Simulation summary

We ran rVV10 on Mg2MnI4Br2 (#12) and found that its mean atomic volume is 32.1 A^3/atom.
When the (100) surface plane of K2NaScF6 (#87) (11.9-Å-thick slab) is calculated with DFT (r2SCAN), the surface energy per unit area is 0.69 J m⁻².
We ran DFT (PBEsol) on the (100) surface plane of In2AlSb3 (#59) (7.5-Å-thick slab) (remark: doubtful) and found that its work function Φ is 4.13 eV.
When a neutral zinc-on-germanium antisite (ZnGe) (3-fold site) in CaZnGe (#157) (27-atom cell, μi = μi(pure element)) is calculated with DFT (r2SCAN), the E_form is 1.44 eV.
When HgGa2Po4 (#82) is calculated with hybrid DFT (HSE06), the calculated largest energy gap near the Fermi level is 0.441 eV and the calculated occupied-unoccupied gap is 0.441 eV.
We ran hybrid DFT (HSE06) on the (100) surface plane of SrMg2InSn (#107) (4.7-Å-thick slab) and found that its D(E) averaged from about 0.2 eV below to about 0.2 eV above EF is 0.428 states/eV per atom.
When the (111) surface plane of Ca2Rh6B (#225) (9.3-Å-thick slab) is calculated with PET-OMAD-S (machine-learned potential), the surface energy per unit area is 1.52 J m⁻².
We ran vdW-DF3-opt1 on cadmium at the copper position (CdCu) (site 1 of 2) in AuCu3 (#139) (1/24 substitution) (remark: doubtful: it includes the strain energy of another functional's geometry) and found that its substitution energy is 0.20 eV.
When antimony at the germanium position (SbGe) (9-fold site) in FeCo2Ge2 (#51) (doped with 25% antimony) is calculated with DFT (r2SCAN), the lattice parameter along the a axis is 5.061 Å, the cell parameter along the b axis is 3.784 Å, the unit-cell parameter c is 6.942 Å, the mean dopant-site bond length (CN = 9) is 2.613 Å and the ΔV/V (per-atom volumes) is 5.020 %.
We ran r2SCAN+SOC on the (11-20) surface of PdAuCuSn2 (P3m1) (8.8 Å film) and found that its D(E) averaged from about 0.2 eV below to about 0.2 eV above EF is 0.366 states/eV per atom.
When Na2ZnTiSSe3 (#8) is calculated with BEEF-vdW (remark: doubtful), the effective mass of electrons is 0.80 m_e.
We ran DFT (PBEsol) on the (100) surface plane of Fe2PtNi (#139) (5.5-Å-thick slab) and found that its net magnetic moment μ is 1.75 μB per atom.
We ran DFT (r2SCAN) on Sr3Cd2P4 (#12) and found that its shortest nearest-neighbor distance is 2.264 Å.
We ran DFT (PBEsol) on CdHgZn2S3Se (#8) and found that its enthalpy of formation is -0.58 eV per atom.
We ran r2SCAN+SOC on the (11-20) surface of HfV3C4 (R-3m) (6.0 Å film) and found that its work function Φ is 3.90 eV.
When beryllium at the tin position (BeSn) in IrSn (#164) (1/18 substitution) is calculated with DFT (r2SCAN), the lattice parameter along the a axis is 3.920 Å, the unit-cell parameter c is 5.682 Å, the mean dopant-site bond length (CN = 6) is 2.374 Å and the ΔV/V (per-atom volumes) is -2.641 %.